crystal  case  theory  cell length a [Å]  mean distance to the closest neighbouring atom [Å]  thickness d from the bottommost to the topmost atom [Å]  minimum first-shell coordination distance d$_{min}$ of Te [Å]  longest Te bond length in the first coordination shell [Å]
platinum ditelluride (PtTe$_{2}$)  sheet  PBE  4.033  2.716  2.796  2.716  2.716